Simulation summary

Task: estimate the r²SCAN-D4/SMD//B3LYP-D4 result for the H3PO4-induced splitting of the Si–N bond in a water-solvated silicon nitride cluster (Si(NH2)2(OH)-NHSiH3) (6 extra explicit H2O, [etchant] = 1 M, associative pathway) (remark: this method missed its lab check).
Answer: Gibbs energy ΔG of the post-reactive complex relative to the reactants at infinite separation (25 °C) -100.7 kJ mol⁻¹

Task: estimate the LC-ωPBE-D3(BJ)/SMD//B3LYP-D4 result for aqueous Mo-O scission with H3PO4 as the etching species (MoO2(OH)-OMoO2OH cluster for MoO3) (2 added explicit waters, c(etchant) = 1 mol/L, via initial addition of the new group to the metal) (remark: this method missed its lab check; includes the metal's uptake of water; the metal may hold too few waters; forms with a further bridge, which can be much lower, were left out).
Answer: Gibbs energy ΔG of the post-reactive complex relative to the reactants at infinite separation (25 °C) -1.7 kJ mol⁻¹

Q: What does PBE0-D3(BJ)/SMD//B3LYP-D4 give for the aqueous cleavage of the Si-O bond of Si(OH)3-OGe(OH)3 (a cluster model of SiGe's oxide) by HF with H3PO4 (3 extra explicit H2O, [preassociated etchant] = 1 M, associative mechanism) (remark: this method missed its lab check)?
A: The Gibbs energy ΔG of the post-reactive complex relative to the reactants at infinite separation (25 °C) is -14.0 kJ mol⁻¹.

Task: estimate the LC-ωPBE-D3(BJ)/SMD//B3LYP-D4 result for the splitting of the Si–O linkage of Si(NH2)(OH)2-OSiH3 (a molecular model of silicon oxynitride) by H3PO4 acting with the H3O⁺ cation in aqueous media (3 extra explicit H2O, [preassociated etchant] = 1 M, associative mechanism) (remark: this method missed its lab check).
Answer: Gibbs energy ΔG of the post-reactive complex relative to the reactants at infinite separation (25 °C) 0.6 kJ mol⁻¹

Task: estimate the ωB97M-V/SMD//B3LYP-D4 result for the aqueous cleavage of the Zr-O bond of Zr(OH)3-OZr(OH)3 (a cluster model of ZrO2) by F⁻ (2 further explicit waters, etchant at 1 mol/L, a path on which the metal first binds the new group) (remark: this method missed its lab check; includes the metal's uptake of water; the metal may hold too few waters; forms with a further bridge, which can be much lower, were left out).
Answer: Gibbs energy ΔG of the post-reactive complex relative to the reactants at infinite separation (25 °C) -47.0 kJ mol⁻¹

Task: estimate the ωB97M-V/C-PCM//B3LYP-D4 result for NH2O⁻-induced Si–H bond rupture in Si(SiH3)(OH)2-H (a molecular model of silicon) in aqueous media (3 extra explicit H2O, [etchant] = 1 M, associative pathway) (remark: this method missed its lab check).
Answer: Gibbs energy ΔG of the post-reactive complex relative to the reactants at infinite separation (25 °C) -104.5 kJ mol⁻¹

Task: estimate the ωB97M-V/C-PCM//B3LYP-D4 result for Si-O scission by H3PO4(aq) in SiF3-OHf(OH)3 (Hf silicate cluster) (3 extra explicit H2O, [etchant] = 1 M, associative pathway) (remark: this method missed its lab check; includes the metal's uptake of water; the metal may hold too few waters; forms with a further bridge, which can be much lower, were left out).
Answer: Gibbs energy ΔG of the post-reactive complex relative to the reactants at infinite separation (25 °C) -36.3 kJ mol⁻¹

Q: What does ωB97M-V/SMD//B3LYP-D4 give for aqueous-phase rupture of the Sn–N linkage in SnF3-NHSn(OH)3, a molecular model of surface-oxidised tin nitride, by H2O2 whose O–O bond stays unbroken (3 added explicit waters, c(etchant) = 1 mol/L, via initial addition of the new group to the metal) (remark: this method missed its lab check; includes the metal's uptake of water; the metal may hold too few waters; forms with a further bridge, which can be much lower, were left out)?
A: The Gibbs energy ΔG of the post-reactive complex relative to the reactants at infinite separation (25 °C) is -171.8 kJ mol⁻¹.

Task: estimate the ωB97M-V/C-PCM//B3LYP-D4 result for acidic Si–O hydrolysis (cluster: SiF3-OSiH3, model for: SiO2, etchant: aq. H3O⁺) (6 extra explicit H2O, [etchant] = 1 M, associative pathway) (remark: this method missed its lab check; probably too high, as the hydronium must stay beside the bond).
Answer: Gibbs energy ΔG of the post-reactive complex relative to the reactants at infinite separation (25 °C) 45.5 kJ mol⁻¹

Q: What does r²SCAN-D4/SMD//B3LYP-D4 give for the aqueous cleavage of the Si-N bond of SiF2-NH in the ring SiF2NH(SiH2NH) (a cluster model of silicon nitride) by F⁻ (3 further explicit waters, etchant at 1 mol/L, associative path) (remark: this method missed its lab check)?
A: The Gibbs energy ΔG of the post-reactive complex relative to the reactants at infinite separation (25 °C) is -124.1 kJ mol⁻¹.

Q: What does ωB97M-V/C-PCM//B3LYP-D4 give for the cleavage of the Si–O bond by aqueous HF2⁻ in the Si(OSiH3)(OH)2-OSiH3 cluster model of SiO2 (4 extra explicit H2O, [etchant] = 1 M, associative pathway) (remark: this method missed its lab check)?
A: The Gibbs energy ΔG of the post-reactive complex relative to the reactants at infinite separation (25 °C) is 15.8 kJ mol⁻¹.

Q: What does PBE0-D3(BJ)/SMD//B3LYP-D4 give for the breaking of the Si–N bond by two molecules of aqueous HF in a Si(NH2)2(OH)-N(SiH3)2 cluster representing silicon nitride (3 extra explicit H2O, [preassociated etchant] = 1 M, associative mechanism) (remark: this method missed its lab check)?
A: The Gibbs energy ΔG of the post-reactive complex relative to the reactants at infinite separation (25 °C) is -119.7 kJ mol⁻¹.